Simulation summary

Formula, Symmetry, System, Theory, q_Bader(V) [e], "V site moment, m(V) [Bohr magnetons]", Relaxation volume [Å3], d_min(V-Ti) [Å], d_min(V-Al) [Å]
Ti2AlC, P63/mmc, V on Al's site, DFT-r2SCAN, -0.33, 2.37, -0.7, 2.88, 3.02